Simulation summary

Formula; System; Functional; Remark; Result
the reaction Al(C2H5)3* → Al(C2H5)2* + C2H5* on Al-terminated RuAl(100) precovered with 2.5 Me-amd per nm²; 1.61 nm² cell, Me-amd: N,N'-dimethylacetamidinate; optB88-vdW//rev-vdW-DF2; "the same calculation in rev-vdW-DF2 missed its lab check on clean surfaces' barriers; the layer rearranges into a higher form than its reference, and a lower one may exist"; "activation barrier relative to the adsorbed reactant 0.84 eV; ETS − E(gas-phase reactant) -0.27 eV"
the reaction Ir(cod)(Cp)* → Ir(cyclo[CCHCHCHCH])(cod)* + H* on Ir(211) precovered with 1.6 (Cp) per nm²; 1.82 nm² cell, cod: 1,5-cyclooctadiene; RPBE//rev-vdW-DF2; "an adsorbate's ring lies on the surface, and has nearly left its metal; the barrier may be far too high, as the path may not begin at the reactant's lowest pose; the reactant is unbound in this method, so this means little"; activation barrier relative to the adsorbed reactant 1.00 eV
SiHBr₂* dissociation to SiBr₂* + H* over Si-terminated HfSi(210) (lattice constants b < c < a); -; RPBE//rev-vdW-DF2; -; activation barrier relative to the adsorbed reactant 0.89 eV
surface decomposition of AlH(CH₃)Cl* to AlH(CH₃)* + Cl* on the Al termination of NiAl(100); -; RPBE//rev-vdW-DF2; -; "activation barrier relative to the adsorbed reactant 0.17 eV; ETS − E(gas-phase reactant) -1.69 eV"
cleavage of SiCl₄* into SiCl₃* and Cl* on the (111) face of Ni/Si-terminated NiSi predosed with 1.3 iPr-amd per square nanometre; 1.54 nm² cell, iPr-amd: N,N'-diisopropylacetamidinate; rev-vdW-DF2; "this method missed its lab check on clean surfaces' barriers; DFT didn't follow the whole path"; "activation barrier relative to the adsorbed reactant 0.51 eV; ETS − E(gas-phase reactant) 0.04 eV"
the reaction CH3OH* → CH3* + OH* on Rh(211) precovered with 1.7 hfac per nm²; 1.78 nm² cell, hfac: hexafluoroacetylacetonate; optB88-vdW//rev-vdW-DF2; "the same calculation in rev-vdW-DF2 missed its lab check on clean surfaces' barriers; the layer has a lower arrangement that the search missed; the search may have missed a lower arrangement of the layer"; "activation barrier relative to the adsorbed reactant 1.50 eV; reverse activation energy relative to the separately adsorbed products 2.01 eV"
AlClI₂* → AlI₂* + Cl*, Al/Cu-terminated η2-CuAl(001), axes b < c < a; -; r2SCAN+rVV10//rev-vdW-DF2; the same calculation in rev-vdW-DF2 missed its lab check; "activation barrier relative to the adsorbed reactant 0.48 eV; ETS − E(gas-phase reactant) -2.05 eV"
the reaction Sc(acac)2* → Sc(CH3C(O)CHC(CH2)O)(acac)* + H* on Sc/Si-terminated ScSi(010) (axes c < a < b); acac: acetylacetonate; optB88-vdW//rev-vdW-DF2; the same calculation in rev-vdW-DF2 missed its lab check; activation barrier relative to the adsorbed reactant 0.82 eV
reaction Co(tmeda)Cl2* → CoCl2* + tmeda* on Co/Si-terminated CoSi(100) precovered with 20.5 Co per nm²; 1.56 nm² cell, tmeda: tetramethylethylenediamine; rev-vdW-DF2; "this method missed its lab check on clean surfaces' barriers; an adsorbed state may be short-lived; it may split as it lands; only an estimate, as no saddle converged"; activation barrier relative to the adsorbed reactant 0.18 eV
reaction AlH3(N(CH3)3)* → AlH2(N(CH3)3)* + H* on Al-terminated Al3Ta(110) precovered with 17.2 Al per nm²; 1.4 nm² cell; rev-vdW-DF2; this method missed its lab check on clean surfaces' barriers; "activation barrier relative to the adsorbed reactant 0.31 eV; ETS − E(gas-phase reactant) -0.48 eV"
the reaction Sc(MeCp)3* → Sc(cyclo[C(CH2)CHCHCHCH])(MeCp)2* + H* on Al/Sc-terminated Al3Sc(111) precovered with 3.4 C2H5 per nm²; 2.03 nm² cell; optB88-vdW//rev-vdW-DF2; "the same calculation in rev-vdW-DF2 missed its lab check on clean surfaces' barriers; the surface itself rearranges; the layer rearranges into a higher form than its reference, and a lower one may exist"; "activation barrier relative to the adsorbed reactant 1.05 eV; transition-state energy relative to that on the clean surface, both referenced to the gas phase 0.46 eV"
Si₂H₆* → 2 SiH₃* on F-precovered Mo(321) (10.8 F/nm²); 1.11 nm² cell; RPBE//rev-vdW-DF2; "an adsorbate has partly split; an adsorbed state may be short-lived; it may split as it lands; the layer rearranges into a higher form than its reference, and a lower one may exist; the barrier may be too low, as DFT didn't follow the whole path; the reactant is unbound in this method, so this means little"; activation barrier relative to the adsorbed reactant 0.76 eV
reaction Cu(hfac)(cod)* → Cu(CF3C(O)CC(CF3)O)(cod)* + H* on Al/Cu-terminated θ-CuAl2(101); cod: 1,5-cyclooctadiene, hfac: hexafluoroacetylacetonate; optB88-vdW//rev-vdW-DF2; "the same calculation in rev-vdW-DF2 missed its lab check; the surface itself rearranges; the barrier may be too low, as DFT didn't follow the whole path; a much lower path may exist; it probably has a faster way to split"; "activation barrier relative to the adsorbed reactant 1.96 eV; ETS − E(gas-phase reactant) -0.72 eV"
the reaction RuCp2* → Ru(Cp)* + (Cp)* on Ru(10-15) precovered with 8.9 CO per nm²; 1.69 nm² cell; RPBE//rev-vdW-DF2; "an adsorbate's ring lies on the surface, and has nearly left its metal; the saddle has no imaginary mode on a rigid slab; the reactant is unbound in this method, so this means little"; activation barrier relative to the adsorbed reactant 1.07 eV
bond-breaking step that turns adsorbed CH₃CCH into adsorbed CH₃CC plus hydrogen adatom on Co/Si-terminated CoSi₂(110); -; rev-vdW-DF2; this method missed its lab check; "activation barrier relative to the adsorbed reactant 1.73 eV; ETS − E(gas-phase reactant) -0.79 eV"
CHOH* → HCO* + H* on the Mo/Si-terminated (110) surface of tetragonal MoSi₂; -; r2SCAN+rVV10//rev-vdW-DF2; the same calculation in rev-vdW-DF2 missed its lab check; activation barrier relative to the adsorbed reactant 0.48 eV
Al(C₂H₅)₃F(ads) → Al(C₂H₅)₃(ads) + F(ads) on Al-terminated D023-ZrAl₃(110); -; optB88-vdW//rev-vdW-DF2; "the same calculation in rev-vdW-DF2 missed its lab check; further bonds break past the saddle"; activation barrier relative to the adsorbed reactant 0.89 eV
splitting of Hf(NH₂)F₂* into HfF₂* + NH₂* on the mixed hafnium/nitrogen-terminated HfN(100) surface; -; optB88-vdW//rev-vdW-DF2; the same calculation in rev-vdW-DF2 missed its lab check; activation barrier relative to the adsorbed reactant 1.03 eV
reaction cyclo[CH(SiI₃)CHCHCHCH]* → cyclo[CH(SiI₂)CHCHCHCH]* + I* on Si-terminated Mo₅Si₃(110); -; rev-vdW-DF2; "this method missed its lab check; an earlier saddle may be higher"; "activation barrier relative to the adsorbed reactant 0.42 eV; ETS − E(gas-phase reactant) -1.45 eV"
the reaction Ti(CH3)Cl3* → Ti(CH3)Cl2* + Cl* on Al-terminated Al3Ti(110) precovered with 17.1 H per nm²; 1.4 nm² cell; r2SCAN+rVV10//rev-vdW-DF2; "the same calculation in rev-vdW-DF2 missed its lab check on clean surfaces' barriers; the search may have missed a lower arrangement of the layer"; activation barrier relative to the adsorbed reactant 0.17 eV
cleavage of Si₃H₈* into SiH₃SiH₂SiH₂* + H* on a Mo₃Si(110) slab terminated by Si and pre-covered by 3.7 PF₃ per nm²; 1.35 nm² cell; RPBE//rev-vdW-DF2; "the layer rearranges into a higher form than its reference, and a lower one may exist; the reactant is unbound in this method, so this means little"; activation barrier relative to the adsorbed reactant 0.13 eV
SiCl₃F* → SiCl₂F* + Cl* elementary reaction on Si-terminated ZrSi₂ ((021) facet, axes c < a < b); -; RPBE//rev-vdW-DF2; "DFT didn't follow the whole path; the reactant is unbound in this method, so this means little"; activation barrier relative to the adsorbed reactant 0.64 eV
cleavage of NbF₅* into NbF₄* + F* on a NbSi₂(101̄2) slab terminated by Si and pre-covered by 6.5 CH₃ per nm²; 1.53 nm² cell; RPBE//rev-vdW-DF2; "the surface itself rearranges; an adsorbed state may be short-lived; the layer rearranges into a higher form than its reference, and a lower one may exist; may include a further rebuilding of the surface; only an estimate, as no saddle converged; the reactant is unbound in this method, so this means little"; activation barrier relative to the adsorbed reactant 2.33 eV
the reaction AlF* → Al* + F* on Al-terminated Ni2Al3(10-11); -; r2SCAN+rVV10//rev-vdW-DF2; the same calculation in rev-vdW-DF2 missed its lab check; "activation barrier relative to the adsorbed reactant 0.71 eV; ETS − E(gas-phase reactant) -1.71 eV"